{"formula": "stack of two α-In2Se3-type In2S3 quintuple layers in the AcBbA BcCaB configuration with their tetrahedrally coordinated sides toward the van der Waals gap", "case": "planes listed from the bottom, A/B/C for anions, vertical displacement field given as D/ε0, positive values point upward, coordinates frozen, lower vacuum potential subtracted from upper, not counting the external field's own drop", "xc": "rev-vdW-DF2", "remark": "not checked against measurements", "electrostatic potential step at 2 V/nm [mV]": 3177.6}